Calculated properties

HSE06 predicts that a C-for-O substitution next to a Ti-for-In substitution (C_O–Ti_In) in bixbyite In2O3 (charge +2, spin 1/2, on the In site with 6 O at a mean 2.19 Å, about C1 symmetry, nucleus: In with 5 O at 2.09 to 2.18 Å, 3.5 Å from the atom with the most spin) (remark: the isotropic part lacks core polarization) has an isotropic hyperfine coupling constant a_iso for ¹¹⁵In of 15.3 MHz and an axial hyperfine parameter b for indium-115 (with A∥ = a + 2b) of 2.81 MHz.
r2SCAN on HSE06 geometries predicts that an In-on-P antisite (In_P) in InP (charge 0, spin 1, about C3v symmetry, nucleus: In with 3 P at 2.53 to 2.56 Å and 1 In at 2.79 Å, 2.79 Å from the atom with the most spin, mean of 3 alike) (remark: the isotropic part lacks core polarization; in a test radical the isotropic part was over 25% off the all-electron value) has an isotropic hyperfine coupling constant a_iso for ¹¹⁵In of 276 MHz and an axial hyperfine parameter b for indium-115 (with A∥ = a + 2b) of 46.7 MHz.